Li3ZnNCl2 (#160) | r2SCAN+D4 | volume per atom 14.5 Å^3/atom
NbSiAs (P4/nmm) | r2SCAN+rVV10 | density ρ 6.74 g/cm3 | energy relative to the most stable decomposition products -74 meV per atom | E_coh 5.56 eV per atom | N(E_F) 0.18 per eV per atom
NaNbBr3Cl5 (#1) | r2SCAN+rVV10 | net magnetic moment μ 0.00 μ_B/atom
Sc2AlO3(BO3) (#12) | DFT (PBEsol) | density ρ 3.44 g/cm3
BaIrP (#198) | DFT (PBEsol) | λ_ep⟨(ħω)²⟩ 206 meV² | logarithmic average phonon frequency ω_log 16.6 meV
CaZn2Si2 (#139) | PBEsol, Reuss's bound at 300 K | Reuss-averaged bulk modulus at 300 K (PBEsol) 72 GPa
ZnCrF8 (#148) | the Bethe-Salpeter equation (on r2SCAN's bands) | BSE binding energy of the lowest singlet exciton 0.542 eV | energy separation from S_1 to the first bright excitonic state 0.000 meV | total oscillator strength of the lowest bright exciton 2.32 per nm³ | oscillator strength f of the lowest-energy bright exciton, maximized over light polarization 3.5 per nm³ | singlet–triplet exchange splitting of the lowest exciton 179.9 meV
phi-AgIn2 (#140) | DFT (r2SCAN) | ρ_el-ph (T = 300 K, lowest-resistivity direction) 12.69 micro-ohm cm
RbBe2(BO3)F2 (#167) | DFT (r2SCAN) | Λ at κ_cum/κ_L = 0.5 (r2SCAN phonon BTE, 300 K) 5.1 nm | κ_L (avg., isotopically pure, 300 K, r2SCAN-BTE) 3.65 W m⁻¹ K⁻¹ | four-phonon contribution to the total scattering rate of heat-carrying phonons at 300 K (BTE, r2SCAN) 16 %
TmCuNiMnO6 (#146) | DFT (r2SCAN) (remark: 4f moments left out) | net magnetic moment μ 0.30 μ_B/atom
Ba7In2SbN2 (#65) | r2SCAN+rVV10, from the optical spectrum | intraband plasma frequency 1.25 eV
RhIr3B (#160) | DFT (r2SCAN) | density ρ 18.10 g/cm3 | energy relative to the most stable decomposition products 158 meV per atom | E_coh 6.62 eV per atom | N(E_F) 0.76 per eV per atom
MnOs (#123) | DFT (PBEsol) | largest atomic magnetic moment 1.96 μ_B | saturation magnetization 0.00 T | modulus of the electron spin polarization P(E_F) 0.0 % | FM stabilisation energy against the most favourable competing order -299 meV per magnetic atom
Rb2NaInI6 (#225) | r2SCAN+rVV10 | electron effective mass for density of states calculations 0.27 m_0 | m*_e along the lightest axis 0.28 m_0 | maximum directional electron effective mass 0.28 m_0 | interband spacing to the next-higher band at the electron band edge 2.97 eV | m*_DOS,h 5.09 m_0 | effective hole mass m_h* along the direction of smallest mass 1.25 m_0
MgZn (#227) | DFT (r2SCAN) | net magnetic moment μ 0.00 μ_B/atom
U3Fe3Sb4 (#220) | DFT (PBEsol) (remark: the magnetic order is undecided) | net magnetic moment μ 0.01 μ_B/atom